DFT results

## interstitial O near the interface of amorphous HfO2 on amorphous InGa3Zn2O8, 0.1 Å into the amorphous HfO2 from interface 2, bonded to 1 In + 2 O at charge +2, bonded to 2 Ga + 1 In + 1 Zn at charge -2
HISS results
remark: one site in one model; a metastable level in HSE06; the defect moves or rebonds away from this site; the same calculation in HSE06 missed its lab check
defect level (-1/-2) above EV of a-InGa₃Zn₂O₈: 2.01 eV

## V_O–N complex near the a-Al₂O₃/a-InGa₃Zn₂O₈ interface, 5.2 Å into the amorphous Al2O3 from interface 1
TASK results
remark: one site in one model; one charge is only metastable; includes a wider rearrangement of the stack; the same calculation in HSE06 missed its lab check
defect level (+4/+3) above EV of a-InGa₃Zn₂O₈: -0.01 eV